[r2SCAN+rVV10] cesium nonachlorodibismuthate [P-3m1, trigonal]: net magnetic moment = 0.0 μB per atom
[PBE] intermetallic ZrCd3 [Pm-3m, cubic], (110)-oriented surface: surface energy = 1.2 J/m²
[PBE] protactinium pentoxide [R-3m, rhombohedral]: theoretical least direct gap = 2.94 eV
[PBEsol] OsZn4 [P-3m1]: formation energy = 0.1 eV per atom